Simulation summary

Formula  System  Method  Bader charge of C (ground state) [e]  Bader charge of C (with the core hole, counting its charge) [e]  Adsorbate's gain of Bader electrons with the core hole (which overstates the charge transfer)
hydroxylated α-cristobalite SiO$_2$(101) (single silanols, 4.9 OH/nm²)  C atom (bonded to 2 H, C and Al; C-C 1.54 Å, C-Al 1.98 Å) of intact adsorbed Al(iBu)3, adsorbate coverage of 0.61 per nm²  r2SCAN on r2SCAN+rVV10 geometries  -0.65  -1.31  0.06